DFT results

Within DFT (PBEsol), YAgSe2 (P-421m) (remark: without LO-TO splitting) is found to have a maximum zone-center phonon frequency (no LO-TO splitting) of 199 cm-1.
Within MACE-MPA-0 (machine-learned potential), RhCuF6 (P-31c, no. 163) (remark: without LO-TO splitting) is found to have a maximum zone-center phonon frequency (no LO-TO splitting) of 489 cm-1.
Within MACE-MPA-0 (machine-learned potential), Ni3Te4 (R-3m) (remark: without LO-TO splitting) is found to have a maximum zone-center phonon frequency (no LO-TO splitting) of 182 cm-1.
PtReS3Se (P3m1, no. 156) was studied in rVV10 (remark: without LO-TO splitting), where its maximum zone-center phonon frequency (no LO-TO splitting) equals 323 cm-1.
Within DFT (r2SCAN), Au2Ba3P4 (C2/m, no. 12) (remark: without LO-TO splitting) is found to have a maximum zone-center phonon frequency (no LO-TO splitting) of 325 cm-1.
Within SevenNet-l3i5 (machine-learned potential), Pb4N2HBr (R-3m, no. 166) (remark: without LO-TO splitting) is found to have a maximum zone-center phonon frequency (no LO-TO splitting) of 438 cm-1.
TlCs2PO4 (Imm2, no. 44) was studied in DFT (PBEsol) (remark: without LO-TO splitting), where its maximum zone-center phonon frequency (no LO-TO splitting) equals 984 cm-1.
ZnCsAs3O6 (R3, no. 146) was studied in MACE-MPA-0 (machine-learned potential) (remark: without LO-TO splitting), where its maximum zone-center phonon frequency (no LO-TO splitting) equals 777 cm-1.
Within MACE-MPA-0 (machine-learned potential), HfCuO3 (R-3, no. 148) (remark: without LO-TO splitting) is found to have a maximum zone-center phonon frequency (no LO-TO splitting) of 590 cm-1.
Cu4AgRh3 (Cm, no. 8) was studied in SevenNet-0 (machine-learned potential) (remark: without LO-TO splitting), where its maximum zone-center phonon frequency (no LO-TO splitting) equals 249 cm-1.
Within PET-MAD-S 1.6 (machine-learned potential), Sn2CuBeAs4 (I-4, no. 82) (remark: without LO-TO splitting) is found to have a maximum zone-center phonon frequency (no LO-TO splitting) of 495 cm-1.
Within PET-OMat-S+D3(BJ) (machine-learned potential), C2H7ClN4O5 (P2_1/c, no. 14) (at a pressure of 4 GPa) (remark: without LO-TO splitting) is found to have a maximum zone-center phonon frequency (no LO-TO splitting) of 3570 cm-1.
Within PET-OMat-S (machine-learned potential), CoPt3Ni3 (Imm2) (remark: without LO-TO splitting) is found to have a maximum zone-center phonon frequency (no LO-TO splitting) of 249 cm-1.
Within rev-vdW-DF2, CdGeCl4 (C2/m, no. 12) (remark: without LO-TO splitting) is found to have a maximum zone-center phonon frequency (no LO-TO splitting) of 218 cm-1.
Within DFT (PBEsol), Al6O (R-3m, no. 166) (remark: without LO-TO splitting) is found to have a maximum zone-center phonon frequency (no LO-TO splitting) of 666 cm-1.
Ga6N2P3Sb (Pm) was studied in MACE-MPA-0 (machine-learned potential) (remark: without LO-TO splitting), where its maximum zone-center phonon frequency (no LO-TO splitting) equals 421 cm-1.
Within DFT (PBEsol), ordered Ga0.2Al0.8P (I-4m2, no. 119) (remark: without LO-TO splitting) is found to have a maximum zone-center phonon frequency (no LO-TO splitting) of 474 cm-1.
Cd6PbS7 (R3m, no. 160) was studied in PET-OMat-S (machine-learned potential) (remark: without LO-TO splitting), where its maximum zone-center phonon frequency (no LO-TO splitting) equals 286 cm-1.
Within PET-OMat-S+D3(BJ) (machine-learned potential), C10F8 (P21/c) (remark: without LO-TO splitting) is found to have a maximum zone-center phonon frequency (no LO-TO splitting) of 1605 cm-1.
Within PET-MAD-S 1.6 (machine-learned potential), TaNb2VN4 (Pmm2) (at 9 GPa) (remark: without LO-TO splitting) is found to have a maximum zone-center phonon frequency (no LO-TO splitting) of 715 cm-1.
AmBr2 (P2_1/c, no. 14) was studied in DFT (r2SCAN) (remark: without LO-TO splitting), where its maximum zone-center phonon frequency (no LO-TO splitting) equals 143 cm-1.
MoHfSe3Te (P3m1, no. 156) was studied in rVV10 (remark: without LO-TO splitting), where its maximum zone-center phonon frequency (no LO-TO splitting) equals 245 cm-1.
YCaSe2 (P4/mmm, no. 123) was studied in SevenNet-l3i5 (machine-learned potential) (remark: without LO-TO splitting), where its maximum zone-center phonon frequency (no LO-TO splitting) equals 201 cm-1.
Fe2UP2 (P4/nmm, no. 129) ((001) in-plane biaxial strain of +1.5%) was studied in DFT (PBEsol) (remark: without LO-TO splitting), where its maximum zone-center phonon frequency (no LO-TO splitting) equals 462 cm-1.
Within DFT-LDA, CaBa2Sb2 (P-3m1, no. 164) (remark: without LO-TO splitting) is found to have a maximum zone-center phonon frequency (no LO-TO splitting) of 132 cm-1.
Cu2AuIn4 (C2/m) was studied in SevenNet-l3i5 (machine-learned potential) (remark: without LO-TO splitting), where its maximum zone-center phonon frequency (no LO-TO splitting) equals 170 cm-1.
AgCuBr6 (P312) was studied in PET-MAD-S 1.6 (machine-learned potential) (remark: without LO-TO splitting), where its maximum zone-center phonon frequency (no LO-TO splitting) equals 187 cm-1.
Within hybrid DFT (HSE06), ZnRuY2C (P4/mmm, no. 123) (remark: without LO-TO splitting) is found to have a maximum zone-center phonon frequency (no LO-TO splitting) of 696 cm-1.
Mn2O3 (R-3, no. 148) ((0001) plane strained biaxially by -3%, remaining dimensions unchanged) was studied in DFT (PBEsol) (remark: without LO-TO splitting), where its maximum zone-center phonon frequency (no LO-TO splitting) equals 670 cm-1.
V3WC4 (P4/mmm) was studied in hybrid DFT (HSE06) (remark: without LO-TO splitting), where its maximum zone-center phonon frequency (no LO-TO splitting) equals 730 cm-1.
Within PET-OMat-S (machine-learned potential), Mg2Hg4Se4TeS (Cm) (remark: without LO-TO splitting) is found to have a maximum zone-center phonon frequency (no LO-TO splitting) of 319 cm-1.
Within hybrid DFT (HSE06), CaCoCuSi2 (I-4m2) (remark: without LO-TO splitting) is found to have a maximum zone-center phonon frequency (no LO-TO splitting) of 370 cm-1.